Q: What does HSE give for a neutral oxygen monovacancy in Zn2AgBO4 [No. 121]?
A: The M_tot(with vacancy) − M_tot(pristine) is 0.00 μB.

Q: What does r²SCAN give for Cu3Pd2Pr (010) [No. 44]?
A: The E_surf is 1.44 J/m^2.